Compound, Space group, Case, Theory, Remark, Magnetization M [μB per atom]
Gd2 Tl1, "P63/mmc, no. 194", -, HSE, -, 5.1
Ge2 Mn1 Zr1, "P4/nmm, no. 129", -, GGA-PBEsol, -, 0.5
Eu2PI, R-3m, "(11-20) surface, 8.5 Å film", HSE, -, 3.5
As2 U1, "P4/nmm, no. 129", "(100) facet, 9.8 Å slab", BEEF-vdW, -, 0.5
C2 Cr4 P1 Zn1, "P-6m2, no. 187", "(11-20) facet, 5.7 Å slab", GGA-PBEsol, -, 0.3
Mn1 Pt2 Sn4, "R-3m, no. 166", -, HSE, -, 0.6
Fe4 Si2 Y1, "P42/mnm, no. 136", "(100) facet, 7.0 Å slab", HISS, -, 1.4
O2 V1, "I4/m, no. 87", -, GGA-PBEsol, -, 0.3
Co1 Cr1 Mn2, "P4/mmm, no. 123", "(110) facet, 4.0 Å slab", PBEsol+SOC, doubtful, 1.1
S2 Se2 V1 Zr1, "P2/m, no. 10", -, rev-vdW-DF2, -, 0.2
Al1 Ni3 U2, "P63/mmc, no. 194", -, GGA-PBEsol, -, 0.3
RhCu4Al5, -, "(110) film, about 9 Å thick ({310} on the underlying cubic axes), with Co for the outermost Cu", GGA-PBEsol, doubtful, 0.0
Sr4IrO6, R-3c, -, GGA-PBEsol, -, 0.1
Sc5IrIn4, P4/mmm, "(110) surface, 4.5 Å film", r²SCAN, -, 0.0
perovskite LaVO3, "Pnma, no. 62", -, HSE, not the ground state, 0.4
FeIr5, Cm, -, DFT-LDA, -, 0.4
Co7 Rh1, "Imm2, no. 44", -, r²SCAN, -, 1.7
MnFe4PtNi2, Cm, "(010) surface, 6.8 Å film", r²SCAN, -, 2.2
Al2 Mn1 V1, "F-43m, no. 216", "(110) facet, 16.6 Å slab", r²SCAN, doubtful, 0.1
CoPt3Cu4, P-1, -, GGA-PBEsol, -, 0.2
Cr1 N4 Ti4, "I4/m, no. 87", -, r²SCAN, -, 0.1
Al2 Co3 Si1, "P4/mmm, no. 123", "(110) facet, 5.9 Å slab", HSE, -, 0.6
VSn2S2Se4, Cm, "sheet, 2 layers", HSE06+D3(BJ), -, 0.1
Al5 Co1 Ta1 Ti3, "P4mm, no. 99", "(110) facet, 7.9 Å slab", r²SCAN, -, 0.3